wurtzite GaN with Dy on 33.3% of the cation sites, stress-free, one quasi-random Ga32Dy16N48 cell by r2SCAN+rVV10 => mean Bader charge of Ga 1.62 e, mean Bader charge of Dy 1.89 e, mean Bader charge of N -1.71 e